Calculated properties

Calculations on O-site Cl adjacent to Zr-site Ga in monoclinic ZrO2 in P2_1/c, #14 (charge -1, spin 1/2, on the O site with 3 Zr at a mean 2.09 Å, about C1 symmetry, nucleus: O with 4 Zr at 2.12 to 2.30 Å, 2.12 Å from the atom with the most spin) with DD-PBE0 on HSE06 geometries (remark: this charge is never the stable one) yield an isotropic hyperfine parameter a for ¹⁷O of 1.19 MHz, an anisotropic part b of the ¹⁷O hyperfine interaction (A∥ = a_iso + 2b) of -6.51 MHz and a Voronoi spin population of the atom of 0.073 electrons.
With HSE, we obtain for Hf-site Sr adjacent to an O-site vacancy in monoclinic HfO2 in P2_1/c, #14 (charge -1, spin 1/2, on the O site with 3 Hf at a mean 2.08 Å, about C1 symmetry, nucleus: O with 4 Hf at 2.15 to 2.29 Å, 2.15 Å from the atom with the most spin) an isotropic hyperfine parameter a for ¹⁷O of -23.9 MHz, an anisotropic part b of the ¹⁷O hyperfine interaction (A∥ = a_iso + 2b) of -2.25 MHz, an oxygen-17 quadrupole coupling constant (QCC) of -0.99 MHz, a ηQ of 0.44, a Voronoi spin population of the atom of 0.018 electrons and a l = 0 projected spin population in the atom's PAW sphere of 0.003 electrons.